We ran r2SCAN+U on the (010) Bi2MnNiO6 surface in P2_1/c (O termination above O) and found that its local moment on the nickel atoms nearest the surface is 1.57 μ_B and its local moment on the manganese atoms nearest the surface is 2.57 μ_B.
We ran DFT-HSE06 on Bi2Se6Sn3 in R-3m and found that its computed monolayer bandgap E_g is 0.47 eV.
When a F-on-Te substitution (F_Te) in ordered Mg0.25Hg0.5Cd0.25Te in I-42m is calculated with DFT-HSE06, the (0/+1) donor level above the valence band is 1.11 eV and the donor ionization energy (0/+1) is 0.00 eV.
We ran r2SCAN with HSE06 band edges on a Nb-on-Hf substitution (Nb_Hf) in ordered Hf0.5Ti0.5O2 in I4_1/a (remark: further charges may be stable) and found that its number of singly occupied orbitals in the +1 charge state is 0.00 and its number of singly occupied orbitals in the 0 charge state is 1.
When the Ge–vacancy pair moving on the Ti sublattice in O2Ti (rutile, charge state -4) is calculated with DFT-HSE06 (remark: this method missed its lab check), the diffusion barrier along [0 0 1] is 1.56 eV.
We ran DFT-r2SCAN on the (100) SiTi2 surface in I4/mcm (a half-occupied layer of Si termination above Ti) and found that its azimuthally averaged tensile surface stress is 2.1 N/m.
When a N-on-O substitution (N_O) in Bi2O10Se3 in C2/c (8f site at (0.21, 0.4, 0.02)) is calculated with r2SCAN with HSE06 band edges, the (+2/+3) triple donor level above the valence band is 1.50 eV and the (+2/+3) triple donor level below the conduction band is 3.49 eV.
We ran DFT-HSE06 on the Zr–Al complex (Zr_La–Al_La) in hexagonal La2O3 (remark: the host may rearrange around Al_La–Zr_La(+2); shallow levels aren't counted) and found that its highest stable charge state is 2 e.
When a Mo-on-vanadium substitution (Mo_V) in ILaO9V2 in Pbcm (4d site at (0.18, 0.77, 0.25)) is calculated with r2SCAN with HSE06 band edges (remark: further charges may be stable), the number of singly occupied orbitals in the +1 charge state is 0.00 and the number of singly occupied orbitals in the 0 charge state is 1.
When the (021) C2H4LiO5P surface in P2_1/c (H termination above a half-occupied layer of H, LiO and 2 O) is calculated with r2SCAN+rVV10, the outward displacement of the outermost H atoms relative to the slab centre is -0.17 angstrom.
We ran RPA+ on r2SCAN's orbitals on N hopping between interstitial positions in SeZn (charge state +1, unpaired electrons: 2) (remark: If the spin changes on the way, to 0 unpaired electrons, the barrier in r2SCAN could be as low as 0.99 eV; If the spin changes on the way, to 0 unpaired electrons, the barrier in HSE06 could be as low as 1.06 eV; In r2SCAN, in the smaller cell, this record's own spin lies at only 0.99 eV at the highest saddle of the path with 0 unpaired electrons; this method missed its lab check) and found that its E_m (3D) is 1.36 eV.
When Mg on Li's site in Li5TaO5 in C2/m (site 4i at 0.29 0 0.15, in the growth that favours it most) is calculated with r2SCAN with HSE06 band edges (remark: further charges may be stable), the E_f(q = +1, E_F = E_VBM) is -3.62 eV and the E_f(q = 0, E_F = E_VBM) is 1.08 eV.